DFT results

formula, symmetry, system, method, remark, principal ⁴⁵Sc hyperfine value (smallest in size) [MHz], principal ⁴⁵Sc hyperfine value (middle in size) [MHz], principal ⁴⁵Sc hyperfine value (largest in size) [MHz], core-polarization part of the isotropic ⁴⁵Sc hyperfine coupling [MHz]
HfO2, Pca21, "Sc on Hf's site next to interstitial H, charge -1, spin 1/2, about C1 symmetry, nucleus: Sc with 7 O at 2.11 to 2.31 Å and 1 H at 2.39 Å, part of the defect, 2.39 Å from the atom with the most spin", HSE06, transition-metal guests' couplings missed their lab check; this charge is never the stable one; the electron may be partly the host's own, -3.04, -3.49, -4.75, -0.74